(001)-oriented C4NbTa4 surface (space group I4/m), 4.4 Å film / r²SCAN / electron work function 3.42 eV
MgNiSi (space group Pnma), (010) surface, 9.9 Å film / r2SCAN+rVV10 / electron work function 4.46 eV